{"formula": "BCoFe", "sg": "Amm2", "case": "+1.5% uniaxial strain parallel to [100]", "xc": "DFT (PBE)", "average DOS within approximately ±0.4 eV of the Fermi level [states/eV per atom]": 0.881, "near-EF spin polarization [%]": -36.70, "highest spin magnetic moment among all atomic sites [μB]": 2.233, "energy relative to the unstrained structure [meV/atom]": 1.558, "uniaxial stress σ (positive in tension) [GPa]": 4.023}
{"formula": "BCdZn3", "sg": "P6/mmm", "case": "at 6 gigapascals", "xc": "DFT (PBE)", "lattice parameter a [Å]": 5.404, "lattice parameter c [Å]": 5.638, "theoretical density [g cm⁻³]": 7.438, "average distance from each atom to its closest neighbor [Å]": 2.312, "mean first-shell distance at the Cd site [Å]": 3.035}
{"formula": "GeO7SiY2", "sg": "Cm", "case": "-0.5% uniaxial strain parallel to [001]", "xc": "DFT (PBE)", "cell volume per atom [Å³/atom]": 13.9}
{"formula": "ordered ReS1.5Se0.5", "sg": "P3m1", "xc": "optB88-vdW", "lowest zone-center optical phonon frequency (negative if imaginary) [cm-1]": 27.33}
{"formula": "MnFeP2", "sg": "Cm", "xc": "DFT (PBE)", "average DOS within approximately ±0.4 eV of the Fermi level [states/eV per atom]": 0.723, "near-EF spin polarization [%]": -14.55, "highest spin magnetic moment among all atomic sites [μB]": 0.632}
{"formula": "copper indium phosphorus selenide", "case": "atomically thin sheet", "xc": "r2SCAN meta-GGA", "ionization energy [eV]": 5.16}
{"formula": "zinc-blende beryllium selenide", "sg": "F-43m", "case": "-1% uniaxial strain parallel to [110]", "xc": "DFT (PBEsol)", "cell volume per atom [Å³/atom]": 16.8}
{"formula": "AuCuO2", "sg": "R-3m", "xc": "DFT (PBEsol)", "theoretical density [g cm⁻³]": 8.664, "average distance from each atom to its closest neighbor [Å]": 1.891, "lattice parameter a [Å]": 3.475, "lattice parameter c [Å]": 16.09, "avg. NN distance at the Au site (6 neighbors) [Å]": 2.195}
{"formula": "vacancy-ordered double perovskite cesium chlorostannate", "case": "+0.8% uniaxial strain parallel to [001]", "xc": "WC", "calculated bandgap [eV]": 2.59, "experiment": "unstrained Cs2SnCl6 (vacancy-ordered double perovskite, Fm-3m): band gap 3.9 eV"}
{"formula": "GeLaNO2", "sg": "Pmma", "xc": "r2SCAN meta-GGA", "formation energy [eV per atom]": -2.06}
{"formula": "Cd3Tl", "sg": "R-3m", "xc": "DFT (PBEsol)", "remark": "doubtful", "average vF [10⁵ m/s]": 10.63}
{"formula": "BiSb5Te9", "case": "sheet, +2% uniaxial strain in its plane, at right angles to a shortest lattice vector", "xc": "HSE06@PBE", "calculated minimum direct energy gap [eV]": 1.224}
{"formula": "Cl6CsRbZr", "sg": "F-43m", "xc": "DFT (PBEsol)", "remark": "doubtful", "hole effective mass (harmonic mean over directions) [m_e]": 1.681}
{"formula": "F7LiV2", "sg": "C2/c", "xc": "PBE+U", "cell volume per atom [Å³/atom]": 12.1}
{"formula": "Ge3Si2Sn", "sg": "P3m1", "case": "+1% uniaxial strain parallel to [0001]", "xc": "DFT (PBEsol)", "average DOS within approximately ±0.2 eV of the Fermi level [states/eV per atom]": 0.067, "energy relative to the unstrained structure [meV/atom]": 0.997, "uniaxial stress σ (positive in tension) [GPa]": 1.287}
{"formula": "GaO3Sc", "sg": "R3c", "case": "-1% isotropic strain within the (0001) plane", "xc": "DFT (PBEsol)", "calculated bandgap [eV]": 3.82}